DFT results

Be4FeSn [F-43m] was studied in BEEF-vdW, where its bulk modulus B equals 144 GPa.